Computed values

H + La system (two neutral atoms in free space), lowest state found, referenced to the free atoms by scalar-relativistic CCSD(T) (remark: not checked against measurements) → interaction energy at a separation of 1.4 Å 0.088 eV, interaction energy at a separation of 1.5 Å -1.052 eV, interaction energy at a separation of 1.6 Å -1.836 eV
β-Ga2O3 (C2/m, No. 12), C(O), 3-fold Ga-coordinated O site, mean distance 1.91 Å, total magnetic moment 0 μB for q = +2 and 1 μB for q = +1, metastable configuration for q = +1 by HSE (remark: one charge is never the lowest (negative U)) → (+2/+1) level relative to the valence band maximum 2.80 eV, (+2/+1) level's depth below the conduction band minimum 1.40 eV
α-In2Se3 bilayer whose upper layer (4-fold side down) shifts laterally from BcCaB to CaAbC over an AcBbA lower layer (4-fold side up), anion sites in capitals, lowest plane first, at a biaxial strain of -2% by optB86b-vdW (remark: not checked against measurements; a layer's own planes slip at some shifts, so it may keep its form only by symmetry; sensitive to the choice of valence shells; a change to the β form may be easier than sliding) → sliding barrier ΔE 18.24 meV per unit cell, areal sliding energy barrier 1.339 meV/Å^2
MeOH adsorbed on hydroxylated monoclinic ZrO2(-111), with 4.5 bridging OH per nm², molecular adsorption, coverage 0.75 nm⁻² by r2SCAN+rVV10 (remark: a bond of the surface opens) → E_def,surf 0.71 eV, ΔE_def of the adsorbate 0.22 eV, interaction energy of adsorbate and substrate frozen in their adsorbed geometries -2.28 eV, E_c^nl contribution to E_ads -0.20 eV, ΔZPVE upon adsorption 0.04 eV, highest adsorbate harmonic frequency 3090 cm⁻¹
outward diffusion of O at the ferromagnetic Co(0001) surface, 2.1 O/nm², subsurface (≤ 2.15 Å deep) → surface, most stable site of each by r2SCAN+rVV10 on rescaled rev-vdW-DF2 geometries → E_a (overall, without ZPE) 0.19 eV
bare W(110), (cyclopentadienyl)tris(dimethylamido)hafnium adsorbed on a full inhibitor layer of trimethoxy(propyl)silane (bound by Si(nPr)(OMe)3 → SiC5H13O2* + CH2O* + ½ H2; 2.0 per nm²), 1.48 nm² cell by optB88-vdW//r2SCAN+rVV10 (remark: not checked against measurements) → adsorption energy of the intact molecule, negative when bound -1.16 eV
gas-phase abstraction Ru(C2H5)Cp(CO)2 + H → Ru(C2H4)Cp(CO)2 + H2 by transition-state theory with Eckart tunneling on ωB97M-V//ωB97X-D3(BJ) (remark: not checked against measurements) → log10 rate constant (cm3 molecule-1 s-1, 100 °C, high-P limit) -13.8, log10 rate constant (cm3 molecule-1 s-1, 200 °C, high-P limit) -13.2, log10 rate constant (cm3 molecule-1 s-1, 300 °C, high-P limit) -12.8, log10 rate constant (cm3 molecule-1 s-1, 400 °C, high-P limit) -12.4
cluster of 2 Pt atoms on Pt(111), energetically preferred 3D or upright adsorption geometry by r2SCAN+rVV10 (remark: the program warned about an electronic state) → shortest Pt-Pt distance in the cluster 2.30 Å, shortest bond length to surface Pt 2.53 Å, net atomic charge summed over the cluster, Bader method -0.07 e, Hirshfeld net spin population N↑ − N↓ of the cluster 0.6 μB, metal–support adhesion energy of the whole cluster, with the free cluster held in its adsorbed shape (positive if bound) 3.98 eV